Calculated properties

Compound; Space group; Theory; Computed widest gap near the Fermi level [eV]; Computed gap between filled and empty levels [eV]
RhLi3H4; Cmcm; rev-vdW-DF2; 0.369; 0.369